According to r2SCAN+rVV10, Hf(NO3)4 adsorbed on a full inhibitor layer of (dimethylamino)trimethylsilane (bound by SiMe3(NMe2) + H* → SiC3H9* + C2H7N; 2.5 per nm²), less one molecule per cell, on amorphous HfO$_2$ with 6.7 OH/nm² (supercell area of 1.19 nm²) (remark: not checked against measurements; one patch of a glass that a learned potential made) has a molecular adsorption energy (negative if bound) of -2.27 eV.

At the optB88-vdW//r2SCAN+rVV10 level, an inhibitor layer of (dimethylamino)dimethyl(3,3,3-trifluoropropyl)silane (bound by SiMe2(C2H4CF3)(NMe2) → SiC6H13NF3* + CH3*) on pristine W(110) (supercell area of 1.48 nm²) (remark: r2SCAN+rVV10 missed its lab check on layers' densities and losses; this form may be reached only by further steps) shows a saturation coverage (until sites run out or further molecules gain over 0.7 eV less than the first) of 1.3 molecules per nm².

According to transition-state theory on rev-vdW-DF2//r2SCAN+rVV10, the reaction C7H5O2* → C7H5O* + O* at a full inhibitor layer of benzoic acid (bound by PhCOOH → C7H5O2* + ½ H2; 5.6 per nm²) on pristine TiN(100) (supercell area of 1.78 nm²) (remark: r2SCAN+rVV10 missed its lab check on layers' densities and losses; with estimated vibrations) has a Arrhenius activation energy of the forward reaction (250 °C) of 2.72 eV, a log10 of the rate constant of the forward reaction in s⁻¹ (250 °C) of -13.0 and a log10 of the forward rate per site in s⁻¹, ignoring the reverse reaction (250 °C) of -13.0.

According to transition-state theory on rev-vdW-DF2//r2SCAN+rVV10, the reaction N-H* + Ru(EtCp)2 → N-Ru(EtCp)* + EtCpH (Ru(EtCp)2 = bis(ethylcyclopentadienyl)ruthenium) at a full inhibitor layer of 1,2-ethanedithiol (bound by ethanedithiol + NH2* → C2H5S2* + NH3; 3.4 per nm²) on non-crystalline Si$_3$N$_4$ with 4.3 surface NH$_2$ and 4.3 surface NH per square nanometer (at a gas pressure of 10 Pa, in a 1.16 nm² simulation cell) (remark: not checked against measurements; an unconfirmed saddle; crowded by its periodic images; its edge-sharing tetrahedra may be unusually reactive; one patch of a glass that a learned potential made; the reference layer relaxed to a lower form; the slab has a lower form; with estimated vibrations) has a log10 of the rate constant of the reaction from the adsorbed state in s⁻¹ (250 °C) of -17.8.

At the rev-vdW-DF2//r2SCAN+rVV10 level, the reaction Mo(CO)3(cht·H)* + H2 → Mo(CO)2(cht·H)(H2)* + CO on methylated amorphous SiO2 (a model of SiOCH), with 2.8 Si-CH3 and 1.4 OH per nm², carrying the product of O-H* + Mo(cht)(CO)3 → O-Mo(CO)3(cht·H)* (supercell area of 1.45 nm²) (remark: not checked against measurements; one patch of a glass that a learned potential made; the precursor's own reaction is doubtful; the slab may have a lower form) shows a reaction energy (from the separated reactants to the adsorbed products) of 0.83 eV, a reaction energy (from the separated reactants to the separated products) of 1.01 eV and a desorption energy of the gaseous product of 0.19 eV.

At the optB88-vdW//r2SCAN+rVV10 level, the reaction Ru(tmm)(CO)3 → Ru(CO)3* + tmm* (Ru(tmm)(CO)3 = tricarbonyl(trimethylenemethane)ruthenium) at a full inhibitor layer of (dimethylamino)trimethylsilane (bound by SiMe3(NMe2) → SiC5H14N* + ½ H2; 1.9 per nm²), less one molecule per cell, on pristine Cu(110) (supercell area of 1.08 nm²) (remark: not checked against measurements) shows a reaction energy (from the separated reactants to the adsorbed products) of -1.80 eV.

According to transition-state theory on r2SCAN+rVV10, tetrakis(dimethylamido)hafnium adsorbed on a full inhibitor layer of benzenethiol (bound by PhSH → C6H5S* + ½ H2; 1.9 per nm²), less one molecule per cell, on pristine Ru(0001) (supercell area of 1.57 nm²) (remark: not checked against measurements; the inhibitors move aside, over an unknown barrier; with estimated vibrations) has a Arrhenius activation energy of molecular desorption (250 °C) of 2.94 eV, a log10 of the prefactor of molecular desorption in s⁻¹ (250 °C) of 23.6, a log10 of the rate constant of molecular desorption in s⁻¹ (150 °C) of -11.5, a log10 of the rate constant of molecular desorption in s⁻¹ (250 °C) of -4.8 and a log10 of the rate constant of molecular desorption in s⁻¹ (350 °C) of -0.2.

At the transition-state theory on r2SCAN+rVV10 level, the reaction O-H* + Mo(C6H6)2 → O-Mo(C6H6)(C6H6·H)* on amorphous TiO$_2$ with 4.1 OH/nm² (at a gas pressure of 10 Pa, in a 1.46 nm² simulation cell) (remark: this method missed its lab check on sticking probabilities; a lower path may exist; a structure isn't fully relaxed; an electron probably moves on adsorption; one patch of a glass that a learned potential made; the adsorbed molecule is an ion; the path was followed in a higher electronic state; the product can fall back, so it assumes a further step that takes 1 s; with estimated vibrations) shows a log10 of the net rate per site in s⁻¹, ignoring competing reactions (150 °C) of -6.4, a log10 of the net rate per site in s⁻¹, ignoring competing reactions (250 °C) of -3.9, a log10 of the net rate per site in s⁻¹, ignoring competing reactions (350 °C) of -4.7 and a log10 of the net rate per site in s⁻¹, ignoring competing reactions (450 °C) of -5.8.